DFT results

[hybrid DFT (HSE06)] α-quartz SiO₂, O-site vacancy complexed with an O-site vacancy, charge +1, spin 1/2, about C1 symmetry, nucleus: Si with 4 O at 1.58 to 1.81 Å, part of the defect, 4.85 Å from the atom with the most spin (remark: this charge is never the stable one; the isotropic part lacks core polarization): ²⁹Si Fermi contact term = 0.10 MHz, anisotropic ²⁹Si hyperfine constant b (A∥ = a + 2b) = -0.17 MHz
[DFT (r2SCAN)] wz-GaN with a cation-site Gd concentration of 4.17%, stress-free, one quasi-random Ga46Gd2N48 cell (remark: not checked against measurements): electromechanical coupling coefficient k_t² = 1.8 %
[rev-vdW-DF2] decomposition of adsorbed Ta(CH₃)₂Cl to adsorbed Ta(CH₃)₂ and adsorbed Cl on the nitrogen-terminated (10-11) face of ε-TaN (remark: this method puts whole depositions too far uphill): energy change of the surface reaction, each species adsorbed on its own = -0.36 eV
[LAK on r2SCAN geometries] amorphous 4:1:1 indium-gallium-zinc oxide, O atom (bonded to 2 In and 1 Ga; 3.43 Å from the defect) at an O vacancy (charge +2; the missing O was bonded to 2 In and 1 Ga; nearest metals In at 2.1 Å, In at 2.2 Å, Ga at 2.2 Å, In at 3.2 Å and In at 3.9 Å) (remark: such values missed their lab check; a learned potential made the glass): ¹⁷O NMR quadrupolar coupling parameter C_Q = 4.14 MHz